Simulation summary

* α-cristobalite SiO2(101) with 4.9 single silanols per nm², band of the antisymmetric Si-O stretch of O bonded to two Si (one mode per cell) at the reacting site before the step O-SiMe3* + SiH2(NEt2)2 → O-SiH2(NEt2)* + SiMe3(NEt2) (earlier: SiMe3(NMe2) binds at O-H and loses NMe2 as HNMe2), 1.6 nm² cell: PBEsol (remark: not checked against measurements) IR band intensity per simulation cell (electric field along the surface normal) 300 km/mol
* β-Si3N4(0001) with surface densities of 6.0 nm⁻² for NH2 and 6.0 nm⁻² for NH, band of the symmetric C-H stretch of CH3 bonded to N (2 modes per cell) at the reacting site after the step N-Hf(NH2)(NMe2)2* + NH3 → N-Hf(NH2)2(NMe2)* + HNMe2 (earlier: Hf(NMe2)4 binds at N-H and loses NMe2 as HNMe2, then NH3 replaces the grafted group's NMe2 with NH2, releasing HNMe2), cell covering 1.5 square nanometres: rev-vdW-DF2 (remark: not checked against measurements; the product may have lower forms) IR band intensity per simulation cell (electric field along the surface normal) 15 km/mol
* clean Si(001)-2×1, band of the Si-Si stretch of SiH3 bonded to Si (one mode per cell) at the reacting site after the step Si2H6(g) → Si2H5* + H* (at neighbouring atoms of two dimers in one row (bare Si and bare Ge)), 2.4 nm² cell: r2SCAN+rVV10 (remark: not checked against measurements; the product may have lower forms) IR band intensity per simulation cell (electric field along the surface normal) 0.8 km/mol